A surface O atom (bonded to 3 Al, and to Zn of the adsorbate; 2.7 Å below the adsorbate-free surface's top heavy atom; one of 2 alike) beside reacted ZnEt2 (split into C2H5Zn (on O) and C2H5 (on Al)) on amorphous Al2O3 with a surface OH density of 7.2 nm⁻² (adsorbate coverage of 0.45 per nm²) was studied in r²SCAN+rVV10 (remark: one small patch, and a learned potential made the glass; the surface is metastable, as it has a lower form; other products may be lower), where its min. O-Al bond distance equals 1.77 Å, its longest O–Al bond length equals 2.00 Å and its r(O_surf–Zn_ads) equals 2.20 Å.